First-principles data

At the r²SCAN level, a free-standing [111] NW (diameter 0.45 nm) of cubic Nb3Al (triniobium aluminide) [Pm-3n, #223] (8 atoms per repeat, as Al2Nb6) shows a broken-bond fraction of the ideal bulk-truncated structure (bulk bonds ≤ 3.49 Å) of 63 % and a proportion of under-coordinated atoms in the unrelaxed, as-cut geometry of 100 %.
According to r²SCAN, a free-standing [100] NW (diameter 0.79 nm) of orthorhombic RhSi (rhodium monosilicide) [Pnma, #62] (20 atoms per repeat, as Rh10Si10) has a broken-bond fraction of the ideal bulk-truncated structure (bulk bonds ≤ 2.89 Å) of 26 % and a proportion of under-coordinated atoms in the unrelaxed, as-cut geometry of 75 %.